Calculated properties

sphalerite (zinc sulfide) by GW (G0W0@HSE06) => calculated VBM–CBM gap 4.04 eV [lab value: band gap 3.68 eV (cubic, 298 K)]
CrMoSe4 (space group P-6m2) by r2SCAN+rVV10 => V/N 20.6 Å3/atom